First-principles data

Within rev-vdW-DF2 + harmonic transition-state theory, diffusion of subsurface O toward the Si-terminated C54-TiSi2(111) surface (axes a < b < c, 1.5 O atoms/nm², from its most stable site 2.15 to 4.3 Å deep to that up to 2.15 Å deep) (remark: not checked against measurements; the clean surface is partly reconstructed) is found to have a log10 of the rate constant in s⁻¹ (200 °C) of 8.0, a log10 of the rate constant in s⁻¹ (300 °C) of 8.9 and a log10 of the rate constant in s⁻¹ (400 °C) of 9.5.